Simulation summary

PET-OMAD-S (machine-learned potential) run on RbCsH4N2 (space group Pm, No. 6) finished: formation energy per atom = -0.40 eV/atom
PET-OMAD-S (machine-learned potential) run on Al2LaScSi2 (space group P-3m1, No. 164) finished: formation energy per atom = -0.53 eV/atom
r2SCAN+rVV10 run on TaNbB4 (space group Pmma), 2 + 2 superlattice finished: formation energy per atom = -0.73 eV/atom
r²SCAN run on Hg5S4Se (space group Cm, No. 8) finished: formation energy per atom = -0.23 eV/atom
HSE06 run on Ir2RuW (space group I4/mmm, No. 139) (remark: doubtful: it includes the strain energy of another functional's geometry) finished: formation energy per atom = -0.29 eV/atom
MACE-MPA-0 (machine-learned potential) run on IrCoTi2La (space group Cmcm, No. 63) finished: formation energy per atom = -0.53 eV/atom
MACE-MPA-0 (machine-learned potential) run on ZrNiSi (space group I4/mmm) finished: formation energy per atom = -0.87 eV/atom
r2SCAN+D3(BJ) run on PtN2O2 (space group R-3m, No. 166) finished: formation energy per atom = -0.32 eV/atom
PBEsol run on HgAg2SiSTe3 (space group Cm, No. 8) finished: formation energy per atom = -0.13 eV/atom
PBEsol run on sodium hexafluorohafnate(IV) (space group P-62m, No. 189) finished: formation energy per atom = -3.36 eV/atom
LAK run on defect chalcopyrite Al2CdTe4 (remark: doubtful: it includes the strain energy of another functional's geometry) finished: formation energy per atom = -0.54 eV/atom
rSCAN run on BaMgPd2In2 (space group P-3m1) (remark: doubtful: it includes the strain energy of another functional's geometry) finished: formation energy per atom = -0.63 eV/atom
PBEsol+D3(BJ) run on ZnHgCdTe3 (space group Cm, No. 8) (remark: doubtful: it includes the strain energy of another functional's geometry) finished: formation energy per atom = -0.20 eV/atom
HSE06 run on SrHOBr (space group P6_3mc, No. 186) finished: formation energy per atom = -2.14 eV/atom
HSE06 run on PbSnGe2Si8 (space group P1, No. 1) finished: formation energy per atom = 0.12 eV/atom
PET-OMAD-S (machine-learned potential) run on KICl2 (space group P63/mmc) finished: formation energy per atom = -1.16 eV/atom